formula & case & method & remark & packing density with the lowest energy per molecule (out of 2.29 and 4.58) [molecules/nm²] \\
\hline
pristine ($\bar{1}$11) facet of monoclinic-phase HfO$_2$ & ordered monolayer of the thiol C12H23F3S (R-SH → RS* + H*, R = 12,12,12-trifluorododecyl, H* on a surface anion) & rev-vdW-DF2 & this kind of calculation missed its lab check; at one density or more, protons moved, so the layer isn't quite the equation's product & 2.29 \\